Calculated properties

alpha-lithium ditellurite, (100) slab
functional: r²SCAN+D4
ionization potential (IP): 5.90 eV

LiSr2NH2 in Pnma, no. 62
functional: DD-r²SCANH with spin-orbit coupling
calculated E_gap: 3.01 eV

CuGeAsTe in Pmn21, no. 31
functional: r²SCAN+rVV10
magnetic moment: 0.00 Bohr magnetons per atom

Hf4C3N in R-3m, no. 166
functional: r²SCAN
magnetic moment: 0.00 Bohr magnetons per atom

Ni7Si in Fm-3m, no. 225
functional: r²SCAN
enthalpy of formation: -0.20 eV per atom

Pd2HfGa in P63/mmc, (20-21) surface
functional: r²SCAN
vacuum work function: 4.22 eV

ZrSe2 in P-3m1, Nb on Zr's site
functional: the study of a defect in HSE06 (with r²SCAN+rVV10's lattice and size correction)
E_C − E_D (HSE06): 0.51 eV
acceptor transition level of the defect above the valence band maximum (HSE06): 0.89 eV
HSE06 depth of the defect's deepest level from the nearer band edge: 0.47 eV

Hf2CuN in Cmcm, no. 63, (150) slab
functional: r²SCAN
surface energy σ: 1.76 J m⁻²

CuMg30AlO32 in P4/mmm, no. 123
functional: HSE06
mass density: 3.73 g/cm3
energy relative to competing phases: 22 meV/atom

Al31HfO48 in R3, no. 146
functional: r²SCAN
remark: the magnetic order is undecided
maximum atomic magnetic moment μ_max: 0.26 Bohr magnetons
magnetization: 0.02 T

HfOsSb in F-43m, (110) surface
functional: r²SCAN
vacuum work function: 4.03 eV

NaCu(CO3)(SO4) in P21
functional: HSE06
calculated E_gap: 2.38 eV

TlAgCdTe3 in Cm
functional: r²SCAN+rVV10
mass density: 6.46 g/cm3
energy relative to competing phases: 58 meV/atom
energy of cohesion: 2.63 eV per atom

BaPd3Zn2 in P6/mmm, no. 191, (21-31) slab
functional: r²SCAN
surface energy σ: 1.12 J m⁻²

Ca3Ga4 in Immm, no. 71
functional: r²SCAN
calculated E_gap: 0.00 eV

ZrTi2Ga5 in I4/mmm, (101) surface
functional: r²SCAN
surface energy σ: 1.53 J m⁻²

La2Re2Si2C in C2/m, no. 12
functional: r²SCAN
magnetic moment: 0.00 Bohr magnetons per atom

LuCuO3 in Pnma, no. 62, (100) slab
functional: r²SCAN
surface energy σ: 1.21 J m⁻²

B-ditantalum pentoxide
functional: G0W0@r²SCAN (with r²SCAN's spin-orbit coupling added)
minimum vertical band gap from one-shot GW with spin-orbit coupling: 5.14 eV
calculated direct QP gap minus fundamental QP gap (G_0W_0, SOC included): 0.17 eV

ilmenite-type NiMnO3, Va_O×, O-rich
functional: r²SCAN
formation enthalpy: 3.95 eV

HfZrTc2 in Fm-3m, (210) surface
functional: r²SCAN
surface energy σ: 2.66 J m⁻²

YTa3O9 in P21/m, (10-2) surface
functional: r²SCAN
ionization potential (IP): 7.15 eV

MgPt2Al in Fm-3m, (211) surface
functional: r²SCAN
vacuum work function: 4.13 eV

Ti2WRh9 in R3m, no. 160
functional: r²SCAN
magnetic moment: 0.00 Bohr magnetons per atom

beta-CdP2 in P43212
functional: r²SCAN
shear modulus: 30 GPa
Young's modulus E: 78 GPa

La2Ga4O9 in C2/m, no. 12, ISPIN = 1
functional: r²SCAN
enthalpy of formation: -2.61 eV per atom

Ga4Al2O9 in C2/m
functional: G0W0 with spin-orbit coupling
calculated E_gap: 5.75 eV

YCu2Ge2 in I4/mmm, no. 139, (103) slab
functional: the study of adsorption in HSE06+D4 (starting from r²SCAN's structures)
E_ads(H) from HSE06+D4: -0.34 eV

CsCl-type NiIn, (110) slab, ISPIN = 1
functional: r²SCAN
vacuum work function: 4.55 eV

BiAlTeO6 in P312, no. 149
functional: r²SCAN+rVV10
mass density: 6.87 g/cm3
energy relative to competing phases: 2 meV/atom
energy of cohesion: 4.78 eV per atom

KGdCu2P2 in P-3m1, no. 164, (0001) slab
functional: RPBE
ΔE_H (RPBE): 0.35 eV
ΔE_S (RPBE): -0.40 eV
RPBE adsorption energy of H relative to that of S: 0.75 eV

MgZrZn2 in P4/mmm, no. 123
functional: r²SCAN+rVV10
K_0: 91 GPa